DFT results

formula, symmetry, method, density of states within about 0.4 eV of the Fermi level [states/eV per atom]
Ga7NP3Sb3, R3m, r2SCAN+SOC, 0.104